ordered Mg0.75Zn0.25O [No. 221] | GW (G0W0@r²SCAN) | calculated E_gap 5.11 eV
Ag5BiTe6 [C2/m] | r²SCAN+rVV10 | volume per atom 25.7 Å³/atom